DFT results

r²SCAN gives substitutional Pb on the Ga site (next to 12 Ga) in HfGa7 in Fm-3m (site fraction 1/28) a near-Fermi-level density of states (DOS, window half-width ≈ 0.4 eV) of 0.445 states/eV per atom. rev-vdW-DF2 gives CrRu3Al2 in Cmmm a near-Fermi-level density of states (DOS, window half-width ≈ 0.4 eV) of 0.650 states/eV per atom, a spin polarization near the Fermi level of 36.63 % and a maximum atom-resolved spin moment of 0.982 μB.